DFT results

compound & functional & shortest adsorbate-to-substrate C–Mo bond distance [Å] & longest C-C bond length in the adsorbate [Å] & maximum C-H bond length within the adsorbate [Å] \\
\hline
CH$_{3}$CC on the (321) surface of molybdenum & rev-vdW-DF2 & 2.14 & 1.51 & 1.11 \\